Simulation summary

With r2SCAN, we obtain for HgPb3S3Se in R3m (remark: without LO-TO splitting) a highest zone-center phonon of 228 cm-1.
Calculations on In$_5$As$_4$Sb in R3m, No. 160 ([11$\bar{2}$0] axis strained uniaxially by +0.75%) with r2SCAN (remark: without LO-TO splitting) yield a highest zone-center phonon of 223 cm-1.
Calculations on Sn$_2$Si$_3$Ge$_3$ in Pm, No. 6 (+2% strain along [001], no Poisson relaxation) with SevenNet-0 (machine-learned potential) (remark: without LO-TO splitting) yield a highest zone-center phonon of 335 cm-1.
With PBEsol, we obtain for HgMgS$_2$ in R$\bar{3}$m, No. 166 (remark: without LO-TO splitting) a highest zone-center phonon of 383 cm-1.
With PBEsol, we obtain for CuBa$_2$S$_3$ in Immm, No. 71 (remark: without LO-TO splitting) a highest zone-center phonon of 312 cm-1.
Calculations on Co$_2$AgTa in P4/mmm, No. 123 with PBEsol (remark: without LO-TO splitting) yield a highest zone-center phonon of 250 cm-1.
Calculations on Cu$_2$Ta in P6/mmm, No. 191 with BEEF-vdW (remark: without LO-TO splitting) yield a highest zone-center phonon of 246 cm-1.
With r2SCAN, we obtain for Al$_4$Co in R$\bar{3}$m, No. 166 (remark: without LO-TO splitting) a highest zone-center phonon of 353 cm-1.
Calculations on Ag2ZnSiS4 in Pc (-2% uniaxial strain along [001]) with r2SCAN (remark: without LO-TO splitting) yield a highest zone-center phonon of 521 cm-1.
Calculations on SnSiO$_4$ in Cmmm, No. 65 ([001] axis strained uniaxially by +2%) with PBEsol (remark: without LO-TO splitting) yield a highest zone-center phonon of 822 cm-1.
With SevenNet-0 (machine-learned potential), we obtain for Rh$_3$As$_2$ in P$\bar{3}$m1, No. 164 (remark: without LO-TO splitting) a highest zone-center phonon of 220 cm-1.
Calculations on PdCuAl2 in P4/mmm with r2SCAN (remark: without LO-TO splitting) yield a highest zone-center phonon of 316 cm-1.